At the transition-state theory on r2SCAN+rVV10 level, the reaction Mo(CO)6 → Mo(CO)5* + CO at a full inhibitor layer of benzotriazole (bound by benzotriazole + NH2* → C6H4N3* + NH3; 3.4 per nm²) on amorphous Si3N4, surface groups: 4.3 NH2/nm² + 4.3 NH/nm² (at a gas pressure of 10 Pa, in a 1.16 nm² simulation cell) (remark: not checked against measurements; a higher saddle may lie on the way; from a constrained structure, not a true saddle; its edge-sharing tetrahedra may be unusually reactive; one patch of a glass that a learned potential made; the constraint may raise the top; the slab has a lower form; with estimated vibrations) shows a log10 of the pre-exponential factor for the reaction from the adsorbed state in s⁻¹ at 250 °C of 12.2 and a log10(k/s⁻¹) from the adsorbed state at 250 °C of -19.1. According to transition-state theory on r2SCAN+rVV10, the reaction [C5H6O2]H* + Ru(EtCp)(dmpd) → [C5H6O2]Ru(EtCp)* + Hdmpd (Ru(EtCp)(dmpd) = (2,4-dimethylpentadienyl)(ethylcyclopentadienyl)ruthenium) at a full inhibitor layer of acetylacetone (enol) (bound by Hacac → C5H7O2* + ½ H2; 2.5 per nm²), less one molecule per cell, on Ru (0001), bare (at a gas pressure of 10 Pa, in a 1.57 nm² simulation cell) (remark: not checked against measurements; with estimated vibrations) has a log10 of the pre-exponential factor for the reaction from the adsorbed state in s⁻¹ at 250 °C of 14.0 and a log10(k/s⁻¹) from the adsorbed state at 250 °C of -7.9. At the transition-state theory on r2SCAN+rVV10 level, the reaction C5H13O2Si* + H2O → C5H14O3Si + H* at a full inhibitor layer of trimethoxy(propyl)silane (bound by Si(nPr)(OMe)3 → SiC5H13O2* + CH2O* + ½ H2; 2.0 per nm²) on bare W(110) (1.48 nm² cell, gas at 10 Pa) (remark: this method missed its lab check on layers' densities and losses; a lower path may exist; other bonds change too; the reference surface relaxed to a lower form; with estimated vibrations) shows a log10 of the pre-exponential factor for the reaction from the adsorbed state in s⁻¹ at 250 °C of 13.4 and a log10(k/s⁻¹) from the adsorbed state at 250 °C of 2.3.